Task: estimate the r2SCAN result for a vanadium atom occupying a W lattice site in C15 HfW₂ (Fd3̄m) (1 of 16 replaced).
Answer: substitutional energy 0.0 eV

Task: estimate the PBEsol result for ordered In₀.₇₅Ga₀.₂₅P₀.₅Sb₀.₅ (Fmm2).
Answer: B0 55 GPa

Task: estimate the rev-vdW-DF2 result for a 2D slab of orthorhombic As (thickness 1 layer).
Answer: electron affinity χ 4.1 eV

Task: estimate the MACE-MPA-0 (machine-learned potential) result for ordered Si₁.₅Ge₀.₅C (Imm2).
Answer: formation energy 0.1 eV atom⁻¹

Q: What does PBEsol give for the Te_{As} defect (next to 1 Al and 3 In) in ordered In₀.₆Al₀.₄P₀.₆As₀.₄ (R3m) (25% Te-doped)?
A: The average distance from the dopant site to its 4 nearest neighbors is 2.841 Å and the change in average atomic volume is 0.687 %.

Q: What does HSE03 give for Sn substituting for In (next to 1 In and 3 S) in In3GaSe2S2 (P3m1) (1 in 12)?
A: The calculated maximum bandgap in the neighbourhood of the Fermi energy is 0.523 eV and the calculated electronic gap between occupied and empty levels is 0.000 eV.

Task: estimate the MACE-MPA-0 (machine-learned potential) result for the (0001) surface of hexagonal CrSi₂ (film thickness 8.5 Å).
Answer: surface energy σ 1.6 J/m²

Q: What does LDA+U give for the (001) surface of TiGeO₄ (I4₁/a) (film thickness 5.1 Å) (remark: doubtful: it includes the strain energy of another functional's geometry)?
A: The surface energy σ is 0.9 J/m².

Q: What does MACE-MPA-0 (machine-learned potential) give for the (010) surface of FeNiB₂ (P2₁/m) (film thickness 6.0 Å)?
A: The surface energy σ is 2.5 J/m².

Task: estimate the MACE-MPA-0 (machine-learned potential) result for ScAl2BiO6 (R3).
Answer: shear modulus (VRH average) 86.05 GPa, aggregate Young's modulus Y (VRH) 216.3 GPa, C11 320.6 GPa, C12 135.0 GPa, C13 66.20 GPa and C33 211.4 GPa

Q: What does PW91 give for Ti₄AuZn (C2/m)?
A: The V/N is 17 Å³/atom.

Task: estimate the MACE-MPA-0 (machine-learned potential) result for InAlO3 (R32).
Answer: C44 79.93 GPa, Hill-averaged Poisson ratio 0.299, polycrystalline longitudinal sound velocity 7.198 km/s, speed of sound (shear waves, polycrystal) 3.855 km/s and θD from elastic constants 579.1 K